DFT results

Calculations on a neutral Co-on-V antisite in VMoCo2Si2 (P-4m2) (24-atom cell) with WC yield a net spin moment of the cell of 2.604 μB and a largest spin moment on one atom of 1.780 μB. Calculations on Sb_Si in LuScSi2O7 (C2) (1/8 substitution) with DFT (LDA) yield a net spin moment of the cell of 1 μB and a largest spin moment on one atom of 0.214 μB. Calculations on neutral Vac_Mo (site 3 of 4) in Mo4S4Se3Te (P3m1) (cell size N_atoms = 36) with PBE+D3(BJ) (remark: doubtful) yield a net spin moment of the cell of 0.231 μB and a largest spin moment on one atom of 0.072 μB. With DFT-PBEsol, we obtain for neutral Vac_Ga in InGa2N3 (I-4m2) (cell size N_atoms = 30) a net spin moment of the cell of 3.001 μB and a largest spin moment on one atom of 0.445 μB. With revPBE+D3(BJ), we obtain for a neutral Ga vacancy (site 5 of 5) in Ga5Al2P2As5 (Cm) (42-atom cell) (remark: doubtful: the moment doesn't fit the electron count, so bands are partly filled on this k-mesh) a net spin moment of the cell of 1.222 μB and a largest spin moment on one atom of 0.143 μB. With DFT-PBE, we obtain for neutral Vac_Cl in Sr2NCl (R-3m) (biaxially strained by +1% in the (0001) plane, cell of 28 atoms) (remark: doubtful) a net spin moment of the cell of 0.000 μB and a largest spin moment on one atom of 0.000 μB. Calculations on P_Si (site 3 of 3) in GeSi3 (P-6m2) (with 16.7% phosphorus) with WC (remark: doubtful) yield a net spin moment of the cell of 0.001 μB and a largest spin moment on one atom of 0.000 μB. Calculations on a neutral Al vacancy (site 2 of 3) in Al5BN6 (R3) (48-atom cell) with DFT (r2SCAN) yield a net spin moment of the cell of 3 μB and a largest spin moment on one atom of 0.502 μB. Calculations on neutral Vac_F in B1 LiF (cell size N_atoms = 54) with DFT (r2SCAN) yield a net spin moment of the cell of 1 μB and a largest spin moment on one atom of 0.016 μB. With DFT-PBE, we obtain for neutral Vac_N (site 1 of 2) in orthorhombic MgSiN2 (cell size N_atoms = 32) a net spin moment of the cell of 0.999 μB and a largest spin moment on one atom of 0.140 μB. Calculations on N substituting for O (site 2 of 3) in Cd3TeO6 (P21/c) (8.33% N) with DFT-PBEsol yield a net spin moment of the cell of 1 μB and a largest spin moment on one atom of 0.510 μB. Calculations on Fe_Co in TaNbCo4 (F-43m) (1/16 substitution) with DFT-PBEsol (remark: doubtful) yield a net spin moment of the cell of 4.628 μB and a largest spin moment on one atom of 1.328 μB. Calculations on neutral Vac_Al (site 6 of 7) in GaAl7N8 (Cm) (cell size N_atoms = 32) with DFT (r2SCAN) (remark: doubtful) yield a net spin moment of the cell of 3 μB. Calculations on Si_N (site 7 of 8) in YSc5In2N8 (R3m) (1/24 substitution) with optB88-vdW (remark: doubtful: the moment doesn't fit the electron count, so bands are partly filled on this k-mesh) yield a net spin moment of the cell of 0.882 μB and a largest spin moment on one atom of 0.235 μB. With DFT-PBE, we obtain for C_N in Ca2NH (P-3m1) (1/9 substitution) a net spin moment of the cell of 1 μB. Calculations on Li_Mg (site 1 of 2) in MgZn2O3 (P3m1) (1/6 substitution) with DFT (r2SCAN) (remark: doubtful) yield a net spin moment of the cell of 0.300 μB and a largest spin moment on one atom of 0.030 μB. Calculations on neutral Vac_Ba in cubic perovskite BaTiO3 (cell size N_atoms = 35) with DFT-PBEsol (remark: doubtful) yield a net spin moment of the cell of 2 μB. Calculations on neutral Fe_Bi (site 1 of 2) in ScBi2FeO6 (R3) (cell size N_atoms = 30) with DFT (LDA) yield a net spin moment of the cell of 20 μB and a largest spin moment on one atom of 4.094 μB. With PBE+D3(BJ), we obtain for In_Cd in CdCl2 (C2/m) (1/12 substitution) a net spin moment of the cell of 1 μB and a largest spin moment on one atom of 0.387 μB. With DFT (r2SCAN), we obtain for Ni_Cr in O3-type NaCrS2 (1/7 substitution) a net spin moment of the cell of 19 μB and a largest spin moment on one atom of 3.013 μB. Calculations on Pb_In (next to 4 Sb) in In2GaAsSb2 (P3m1) (with 25% lead) with PBE+D3(BJ) (remark: doubtful) yield a net spin moment of the cell of 0.139 μB and a largest spin moment on one atom of 0.019 μB. With PBE+rVV10L, we obtain for N_O (site 5 of 6) in W3MoO12 (P4mm) (with 4.17% nitrogen) (remark: doubtful: the moment doesn't fit the electron count, so bands are partly filled on this k-mesh) a net spin moment of the cell of 0.778 μB and a largest spin moment on one atom of 0.157 μB. Calculations on Cd_B in cristobalite-type BPO4 (I-4) (1/5 substitution) with mBJ yield a net spin moment of the cell of 1 μB and a largest spin moment on one atom of 0.159 μB. With DFT-PBE, we obtain for Sb substituting for Pb in Pb2HfTiO6 (P4mm) (1 in 8) (remark: doubtful: the moment doesn't fit the electron count, so bands are partly filled on this k-mesh) a net spin moment of the cell of 0.704 μB and a largest spin moment on one atom of 0.122 μB. With DFT-PBE, we obtain for Au_Pd (site 1 of 3) in Pd5Ni (P-3m1) (1/20 substitution) (remark: doubtful) a net spin moment of the cell of 9.531 μB. Calculations on neutral Vac_F (site 3 of 4) in Mn3NiF8 (P2/m) (cell size N_atoms = 24) with DFT-PBEsol yield a net spin moment of the cell of 7 μB and a largest spin moment on one atom of 4.409 μB. With vdW-DF-cx, we obtain for Mg_Si (next to 4 Si) in Ge2Si5C (I-4) (1/20 substitution) (remark: doubtful: a missing or small moment may come from starting with too little spin, or none) a net spin moment of the cell of 0.000 μB and a largest spin moment on one atom of 0.000 μB. With HSEsol, we obtain for P_O (next to 2 Hf and 1 Ti) in Hf2ZrTiO8 (P-4m2) (1/16 substitution) (remark: doubtful) a net spin moment of the cell of 0.500 μB and a largest spin moment on one atom of 0.149 μB. Calculations on neutral Vac_Zn in MgZnO2 (R-3m) (+2.4% biaxial strain in the (0001) plane (cubic {111}), 28-atom supercell) with LAK yield a net spin moment of the cell of 2 μB and a largest spin moment on one atom of 0.168 μB. With revTPSS, we obtain for N substituting for O in ZrO2 (Ccce) (under -3.6% of biaxial strain in the (110) plane, 25% N) a net spin moment of the cell of 0.987 μB and a largest spin moment on one atom of 0.458 μB. With DFT-PBEsol, we obtain for a vanadium-on-Hf substitution in scheelite-type HfGeO4 (1/4 substitution) a net spin moment of the cell of 1 μB and a largest spin moment on one atom of 0.996 μB. With DFT (r2SCAN), we obtain for Pb_Al (site 3 of 3) in GaAlAs2 (P3m1) (1/12 substitution) (remark: doubtful: the moment doesn't fit the electron count, so bands are partly filled on this k-mesh) a net spin moment of the cell of 0.732 μB and a largest spin moment on one atom of 0.078 μB.